CoNiSn2 (space group P2_1/m, No. 11)
functional: DFT (r2SCAN)
mean distance from the Sn site to its 12 nearest neighbours: 2.936 Å